Computed values

r2SCAN predicts that Al on B's site next to O on N's site in h-BN [P63/mmc] (at the measured lattice, charge +1) (remark: such values missed their lab check, which had only other elements) has a mean initial-state B 1s binding energy shift of 2 atoms at 2.0 Å from the defect centre, relative to the pristine crystal of 2.17 eV, an initial-state B 1s ΔBE referenced to the defect-free host (1 atom, distance to defect center 2.7 Å, algebraic minimum over 2 nonequivalent sites at that distance) of 0.60 eV, an initial-state chemical shift of the boron 1s binding energy, referenced to the perfect lattice, for the atom with the higher value of 2 distinct kinds lying 2.7 Å from the centre of the defect of 1.58 eV, a B 1s BE(defective) − BE(pristine), initial state only, 2-atom mean for the lower-valued of 2 kinds of site at 3.3 Å from the defect centre of 0.45 eV and an initial-state B 1s core-level binding energy shift relative to the pristine crystal, averaged over 2 atoms at 3.3 Å from the defect center (higher value of 2 inequivalent site types at that distance) of 1.53 eV.